Simulation summary

With r2SCAN, we obtain for TaCuGe [Pnma] a Ge 4p orbital occupancy per atom of 3.3 and a germanium 4p band centre (filled states only, Fermi level at zero) of -4.58 eV.